Computed values

formula & symmetry & theory & largest atomic moment [μB] & magnetisation [T] & lead of parallel spins over the best other order [meV per magnetic atom] \\
\hline
NaAg$_2$Cu$_2$Fe$_5$Se$_{10}$ & I$\bar{4}$, #82 & r2SCAN meta-GGA & 3.47 & 0.00 & -408 \\